Computed values

Formula; Case; Method; Remark; Result
Si3N4 (amorphous, 4.3 NH2 + 4.3 NH per nm²); "surface N atom (bonded to 3 Si; 3.0 Å below the surface's top heavy atom; one of 11 alike)"; r²SCAN+rVV10; "one small patch, and a learned potential made the glass; the surface is metastable, as it has a lower form"; "shortest bond length N-Si 1.74 Å; longest bond length N-Si 1.79 Å"
clean surface of InGaZnO4 in the amorphous phase; N atom (bonded to 3 Si, and to Zn of the surface) of intact adsorbed trisilylamine, 0.86 nm⁻² coverage; r²SCAN+rVV10; "one small patch, and a learned potential made the glass; at best metastable, as a reacted form is lower"; "shortest bond length N-Si 1.74 Å; longest bond length N-Si 1.99 Å; bond length N-Zn (to the surface) 2.05 Å; height above the adsorbate-free surface's top heavy atom 0.5 Å"
Ru(0001)-(2×2) with 0.25 ML of O in hcp sites; "N atom (in H4NSi3; bonded to 3 Si, and to 2 Ru of the surface) of reacted trisilylamine (split into H4NSi3 (on O and Ru) and 5 × H (on Ru)), 0.99 nm⁻² coverage"; r²SCAN+rVV10; other products may be lower; "shortest bond length N-Si 1.78 Å; longest bond length N-Si 1.94 Å; bond length N-Ru (to the surface) 2.22 Å; height above the adsorbate-free surface's top heavy atom 0.7 Å"
bare α-Al2O3(0001); N atom (bonded to 3 Si, and to Al of the surface) of intact adsorbed trisilylamine, coverage 0.73 per nm²; r²SCAN+rVV10; at best metastable, as a reacted form is lower; "shortest bond length N-Si 1.77 Å; longest bond length N-Si 2.03 Å; bond length N-Al (to the surface) 1.89 Å; height above the adsorbate-free surface's top heavy atom 2.3 Å"